Calculated properties

Within r²SCAN, Sb substituting for Ca in CaMoO3 [Pnma] (25% Sb) is found to have an electronic density of states near the Fermi level (within about 0.4 eV) of 0.473 states/eV per atom.
Within r²SCAN, AlMnYS<sub>4</sub> [Imma] (remark: not the ground state) is found to have an electronic density of states near the Fermi level (within about 0.4 eV) of 0.075 states/eV per atom, a spin polarization P close to the Fermi level of 85.58 % and a largest atomic spin magnetic moment of 4.383 μ_B.